Simulation summary

TiMoS4 (P-6m2), Cl substituting for S (ClS) (next to 3 Mo), 25% Cl / r2SCAN meta-GGA (remark: doubtful) / mean density of states in a window of roughly ±0.4 eV centred on E_F 0.597 states/eV per atom
alpha-WB (I41/amd) / DFT (PBE) / mean density of states in a window of roughly ±0.4 eV centred on E_F 0.301 states/eV per atom
HfTi4N5 (R-3m), W substituting for Hf (WHf), 1 in 4 / DFT (PBE) / mean density of states in a window of roughly ±0.4 eV centred on E_F 0.410 states/eV per atom
β-MoGe2 (I4/mmm) / MS2 / mean density of states in a window of roughly ±0.4 eV centred on E_F 0.225 states/eV per atom
Pt2SSeTe2 (Pm), As substituting for S, 25% As / DFT (PBE) / mean density of states in a window of roughly ±0.4 eV centred on E_F 0.288 states/eV per atom
Sn2Si6C7Ge (P3m1), neutral C vacancy (VC) (site 7 of 7), 48-atom cell / AM05 / mean density of states in a window of roughly ±0.4 eV centred on E_F 0.189 states/eV per atom
Li2ZrRh4Bi (R-3m), Ag substituting for Rh (14-fold site), 25% Ag / DFT-LDA / mean density of states in a window of roughly ±0.4 eV centred on E_F 0.443 states/eV per atom
Th2Ni17 (P63/mmc), neutral Ni vacancy (VNi) (10-fold site), 38-atom cell / DFT (PBEsol) / mean density of states in a window of roughly ±0.4 eV centred on E_F 1.400 states/eV per atom / spin polarization near E_F -31.82 % / total spin moment per cell 9.364 Bohr magnetons / largest atomic spin magnetic moment 0.403 Bohr magnetons
Ti2WMoSi4 (Pmm2), Ge substituting for Si (next to 1 Mo, 6 Si, 4 Ti and 1 W), under +1.5% of biaxial strain in the (001) plane (on the ordered crystal's own axes), 25% Ge / DFT (PBE) / mean density of states in a window of roughly ±0.4 eV centred on E_F 0.461 states/eV per atom
AuCu3-type ScIn3 (Pm-3m), neutral In-on-Sc antisite, 32-atom cell / DFT (PBEsol) / mean density of states in a window of roughly ±0.4 eV centred on E_F 0.447 states/eV per atom
NbWS2Te2 (P-6m2) / r2SCAN+rVV10 / mean density of states in a window of roughly ±0.4 eV centred on E_F 0.505 states/eV per atom
Zr2CS MAX phase, P substituting for C (PC), 1 in 8 / DFT-LDA / mean density of states in a window of roughly ±0.4 eV centred on E_F 0.257 states/eV per atom
HfTiSi2 (Pmc21) / PW91 (remark: doubtful: the average over energy may be far from the value at the Fermi level itself, and can even change the other way) / mean density of states in a window of roughly ±0.4 eV centred on E_F 0.372 states/eV per atom
Ag9Au5 (P3m1), Hg substituting for Au (HgAu) (site 4 of 5), 20% Hg / PW91 (remark: doubtful) / mean density of states in a window of roughly ±0.4 eV centred on E_F 0.284 states/eV per atom
FeCoNi4B6 (Cm) / r2SCAN meta-GGA / mean density of states in a window of roughly ±0.4 eV centred on E_F 0.347 states/eV per atom / spin polarization near E_F -2.39 % / largest atomic spin magnetic moment 1.465 Bohr magnetons
ZrTiSi4 (P2/c) / DFT (PBEsol) / mean density of states in a window of roughly ±0.4 eV centred on E_F 0.364 states/eV per atom